Computed values

amorphous InGaZnO4, In atom (with a share of the trapped electrons; neighbours O at 2.06, 2.31, 2.31 and 2.38 Å; nearest metal Zn at 2.86 Å; 1.63 Å from the defect) at an O vacancy (charge 0; the missing O was bonded to 3 In and 1 Zn; nearest metals Zn at 1.6 Å, In at 1.6 Å, In at 2.3 Å, In at 2.5 Å and Ga at 3.6 Å); r²SCAN (remark: such values missed their lab check, which had only other elements; a learned potential made the glass); ¹¹⁵In NQCC (C_Q): -327 MHz; asymmetry parameter η of the electric field gradient tensor: 0.54
amorphous 10:1:1 indium-gallium-zinc oxide, In atom (bonded to 5 O at 2.08 to 2.19 Å) (the lower in coupling of 2 such), defect-free, quenched sample 4; HSE06 on r²SCAN geometries (remark: such values missed their lab check, which had only other elements; a learned potential made the glass; the sign means little, as η is near 1); ¹¹⁵In NQCC (C_Q): 200 MHz
amorphous 1:4:1 indium-gallium-zinc oxide, In atom (bonded to 5 O; to 6 O without the defect; 2.82 Å from the defect) at an O vacancy (charge +2; the missing O was bonded to 1 In and 2 Ga; nearest metals Ga at 1.7 Å, Ga at 2.1 Å, In at 2.8 Å, Zn at 3.0 Å and Ga at 3.4 Å); HSE06 on r²SCAN geometries (remark: such values missed their lab check, which had only other elements; a learned potential made the glass); ¹¹⁵In NQCC (C_Q): -277 MHz
amorphous In-Ga mixed oxide with a molar In-to-Ga ratio of 3:1, In atom (bonded to 5 O; 2.32 Å from the defect) at an O vacancy (charge +2; the missing O was bonded to 4 In; nearest metals In at 2.0 Å, In at 2.2 Å, In at 2.3 Å, In at 3.0 Å and Ga at 3.2 Å); r²SCAN (remark: such values missed their lab check, which had only other elements; a learned potential made the glass); ¹¹⁵In NQCC (C_Q): 162 MHz; asymmetry parameter η of the electric field gradient tensor: 0.49
amorphous In-Zn mixed oxide with a molar In-to-Zn ratio of 1:1, In atom (with a share of the trapped electrons; neighbours O at 2.13, 2.18, 2.18 and 2.45 Å; nearest metal In at 2.80 Å; 5.24 Å from the defect) at interstitial H (charge -1; as a hydroxyl; nearest metals In at 2.6 Å, In at 2.6 Å, Zn at 2.7 Å, In at 2.7 Å and Zn at 2.7 Å); HSE06 on r²SCAN geometries (remark: such values missed their lab check, which had only other elements; a learned potential made the glass; the structure isn't a minimum in HSE06; it may ionize in a larger cell; metals trap two of the electrons, and in HSE06 such forms are almost never as stable as charge +1; includes a lasting rearrangement of the glass); ¹¹⁵In NQCC (C_Q): -261 MHz; asymmetry parameter η of the electric field gradient tensor: 0.35
a-In2O3, In atom (bonded to 6 O; 2.71 Å from the defect) at interstitial H (charge +1; as a hydroxyl; nearest metals In at 2.7 Å, In at 2.7 Å, In at 2.8 Å, In at 3.1 Å and In at 3.3 Å); r²SCAN (remark: such values missed their lab check, which had only other elements; a learned potential made the glass; includes a lasting rearrangement of the glass); ¹¹⁵In NQCC (C_Q): -117 MHz; asymmetry parameter η of the electric field gradient tensor: 0.71
amorphous In-Ga-Zn oxide (In:Ga:Zn = 1:3:2), In atom (bonded to 5 O and 1 H; to 6 O without the defect; 2.04 Å from the defect) at an O vacancy holding one H (charge +1; as H on metal; the missing O was bonded to 2 In and 1 Ga; nearest metals Ga at 1.8 Å, In at 2.1 Å, In at 2.2 Å, Ga at 3.1 Å and Ga at 3.2 Å); HSE06 on r²SCAN geometries (remark: such values missed their lab check, which had only other elements; a learned potential made the glass; the sign means little, as η is near 1); ¹¹⁵In NQCC (C_Q): 132 MHz
amorphous In-Ga-Zn oxide (In:Ga:Zn = 5:1:3), In atom (bonded to 5 O; 2.87 Å from the defect) at interstitial H (charge +1; as a hydroxyl; nearest metals Zn at 2.2 Å, Ga at 2.4 Å, In at 2.5 Å, In at 2.8 Å and In at 2.9 Å); LAK on r²SCAN geometries (remark: such values missed their lab check, which had only other elements; a learned potential made the glass); ¹¹⁵In NQCC (C_Q): 268 MHz
amorphous 2:1:1 indium-gallium-zinc oxide, In atom (bonded to 5 O; 3.42 Å from the defect) at interstitial H (charge +1; as a hydroxyl; nearest metals Ga at 2.5 Å, In at 2.6 Å, In at 2.6 Å, Zn at 2.8 Å and In at 2.9 Å); r²SCAN (remark: such values missed their lab check, which had only other elements; a learned potential made the glass); ¹¹⁵In NQCC (C_Q): -175 MHz; asymmetry parameter η of the electric field gradient tensor: 0.26
amorphous In-Ga-Zn oxide (In:Ga:Zn = 1:1:4), In atom (bonded to 5 O; 3.19 Å from the defect) at an O vacancy holding one H (charge +1; as H on metal; the missing O was bonded to 1 In, 1 Ga and 1 Zn; nearest metals In at 1.8 Å, Zn at 2.5 Å, Ga at 2.6 Å, In at 3.2 Å and Zn at 3.4 Å); HSE06 on r²SCAN geometries (remark: such values missed their lab check, which had only other elements; a learned potential made the glass); ¹¹⁵In NQCC (C_Q): -316 MHz
amorphous 4:2:3 indium-gallium-zinc oxide, In atom (bonded to 6 O; 3.84 Å from the defect) at interstitial H (charge +1; as a hydroxyl; nearest metals Zn at 2.4 Å, In at 2.4 Å, In at 2.7 Å, In at 2.8 Å and In at 3.0 Å); HSE06 on r²SCAN geometries (remark: such values missed their lab check, which had only other elements; a learned potential made the glass); ¹¹⁵In NQCC (C_Q): -168 MHz
amorphous In-Ga-Zn oxide (In:Ga:Zn = 5:1:6), In atom (bonded to 7 O; 3.90 Å from the defect) at an O vacancy (charge 0; the missing O was bonded to 1 In and 3 Zn; nearest metals In at 1.5 Å, Zn at 1.5 Å, Zn at 2.4 Å, Zn at 2.9 Å and In at 3.5 Å); HSE06 on r²SCAN geometries (remark: such values missed their lab check, which had only other elements; a learned potential made the glass; it may ionize in a larger cell); ¹¹⁵In NQCC (C_Q): 184 MHz
amorphous In-Zn mixed oxide with a molar In-to-Zn ratio of 5:1, In atom (bonded to 5 O; 3.91 Å from the defect) at interstitial H (charge +1; as a hydroxyl; nearest metals Zn at 2.2 Å, In at 2.5 Å, In at 2.5 Å, Zn at 2.7 Å and In at 2.8 Å); LAK on r²SCAN geometries (remark: such values missed their lab check, which had only other elements; a learned potential made the glass); ¹¹⁵In NQCC (C_Q): -184 MHz
amorphous In-Ga mixed oxide with a molar In-to-Ga ratio of 1:1, In atom (bonded to 6 O; 3.78 Å from the defect) at an O vacancy (charge +2; the missing O was bonded to 2 In and 1 Ga; nearest metals In at 2.1 Å, Ga at 2.5 Å, In at 2.6 Å, In at 3.2 Å and In at 3.3 Å); HSE06 on r²SCAN geometries (remark: such values missed their lab check, which had only other elements; a learned potential made the glass; includes a lasting rearrangement of the glass); ¹¹⁵In NQCC (C_Q): 191 MHz
amorphous In-Zn oxide (In:Zn = 1:3), In atom (bonded to 5 O; to 6 O without the defect; 2.57 Å from the defect) at an O vacancy (charge +2; the missing O was bonded to 4 In; nearest metals In at 2.2 Å, In at 2.5 Å, In at 2.6 Å, In at 2.6 Å and Zn at 2.9 Å); LAK on r²SCAN geometries (remark: such values missed their lab check, which had only other elements; a learned potential made the glass); ¹¹⁵In NQCC (C_Q): 363 MHz
amorphous 3:1:2 indium-gallium-zinc oxide, In atom (bonded to 5 O; 2.81 Å from the defect) at interstitial H (charge -1; as a hydroxyl; nearest metals Zn at 2.3 Å, Ga at 2.4 Å, Zn at 2.7 Å, In at 2.8 Å and Ga at 2.8 Å); HSE06 on r²SCAN geometries (remark: such values missed their lab check, which had only other elements; a learned potential made the glass; it may ionize in a larger cell; metals trap two of the electrons, and in HSE06 such forms are almost never as stable as charge +1; includes a lasting rearrangement of the glass); ¹¹⁵In NQCC (C_Q): -174 MHz
amorphous 4:1:1 indium-gallium-zinc oxide, In atom (bonded to 4 O and 1 H; to 5 O without the defect; 1.82 Å from the defect) at interstitial H (charge -1; as H on metal; nearest metals Zn at 1.6 Å, In at 1.8 Å, In at 3.0 Å, Ga at 3.2 Å and In at 3.2 Å); LAK on r²SCAN geometries (remark: such values missed their lab check, which had only other elements; a learned potential made the glass; usually not the lowest form at this charge); ¹¹⁵In NQCC (C_Q): -346 MHz
amorphous In-Ga mixed oxide with a molar In-to-Ga ratio of 2:1, In atom (with a share of the trapped electrons; neighbours O at 2.17, 2.19, 2.22 and 2.29 Å; nearest metal In at 2.97 Å; 3.59 Å from the defect) at interstitial H (charge -1; as a hydroxyl; nearest metals In at 2.4 Å, In at 2.6 Å, In at 2.7 Å, In at 2.8 Å and Ga at 3.1 Å); LAK on r²SCAN geometries (remark: such values missed their lab check, which had only other elements; a learned potential made the glass; metals trap two of the electrons, and in HSE06 such forms are almost never as stable as charge +1; the sign means little, as η is near 1); ¹¹⁵In NQCC (C_Q): 105 MHz; asymmetry parameter η of the electric field gradient tensor: 0.87